DFT results

Compound; Symmetry; Case; Method; Remark; Result
Co2PtAl4; #44; -; EAM (force field); doubtful: it relaxed to a cell whose proportions differ from the given one's by over 8%; "Voigt–Reuss–Hill shear modulus 48.68 GPa; Hill Young's modulus EH 128.8 GPa; ν (Hill average) 0.323; longitudinal wave velocity of the polycrystalline aggregate 5.181 km s⁻¹; polycrystalline transverse sound velocity 2.651 km s⁻¹; Debye temperature from elastic constants 363.3 K"
Sc6S2Se2Te5; #12; at 1 GPa; r2SCAN+D3(BJ); -; volume 26 Å3/atom
NbS2; -; nanosheet, -1% uniaxial strain in its plane, at right angles to a shortest lattice vector; r²SCAN; -; lowest zone-centre optic mode frequency (negative when imaginary) 207.7 1/cm
HfNbCS; #164; -; GGA-PBEsol; -; ΔHf -1.2 eV atom⁻¹